DFT results

Task: estimate the r2SCAN result for anatase-type ZrO2 (I41/amd).
Answer: D_calc 4.75 g/cm3, formation energy ΔE_cp relative to the most competing phases 48 meV per atom and cohesive energy per atom 7.48 eV/atom
Experiment gives ZrO2 (phase not stated) a cohesive energy of 7.573 eV per atom (heats of formation). Experiment gives ZrO2 (α, monoclinic, P21/c) a density of 5.68 g/cm³ (293 K).

Task: estimate the r2SCAN result for monoclinic CaLa2ZrO6 (P21/c).
Answer: bulk elastic modulus 139 GPa

Q: What does r²SCAN+rVV10 give for triclinic RbLi11TaSb3S16 (P-1)?
A: The D_calc is 2.75 g/cm3, the formation energy ΔE_cp relative to the most competing phases is 29 meV per atom and the cohesive energy per atom is 3.71 eV/atom.

Task: estimate the r²SCAN+U result for triclinic Nd3Cu2Sc(SO4)4(TeO3)4 (P1).
Answer: ΔE_f -2.04 eV/atom

Task: estimate the r²SCAN+rVV10 result for the monoclinic Ho3Er2Se6 (10-1) surface (C2/m).
Answer: WF 2.87 eV

Q: What does r2SCAN give for cubic CrO2 (Pa-3)?
A: The largest site-resolved magnetic moment is 2.04 μB, the J_s is 0.89 T, the unsigned degree of spin polarisation at E_F is 100 % and the lowest energy among non-FM spin configurations, referenced to FM is 212 meV per magnetic atom.
As measured, CrO2 (P42/mnm) has a saturation magnetisation of 0.647 T (298 K).

Task: estimate the r2SCAN result for tetragonal Hf3Ge (P42/n).
Answer: shear modulus 69 GPa and tensile modulus 175 GPa

Q: What does r²SCAN+rVV10 give for C2SF6 (P21/m)?
A: The computed energy band gap is 5.27 eV.

Task: estimate the r2SCAN result for the (01-11) surface of Li2InTe2 (P-3m1).
Answer: WF 4.04 eV

Q: What does r2SCAN give for orthorhombic Ca3In2P4 (Pnnm)?
A: The ΔE_f is -1.01 eV/atom.

Q: What does r2SCAN give for rhombohedral CoHf3Te6 (R-3)?
A: The cell volume per atom is 27.1 Å³ per atom.

Task: estimate the r2SCAN result for Re3B4 (P-3m1).
Answer: ΔE_f -0.41 eV/atom

Q: What does HSE06 give for BaCu2GeSe2S2 (P3121)?
A: The ΔE_f is -0.92 eV/atom.

Task: estimate the G0W0 from r²SCAN, before the exciton result for rhombohedral LiZn2Ta2F15 (R-3c).
Answer: computed fundamental gap from G0W0 without electron–hole interaction 8.89 eV

Task: estimate the HSE06 result for cubic LaAlO3 (Pm-3m).
Answer: magnetic moment 0.00 μ_B/atom

Q: What does r2SCAN give for Fe4Ni5Al10 (P4/m)?
A: The ΔE_f is -0.46 eV/atom.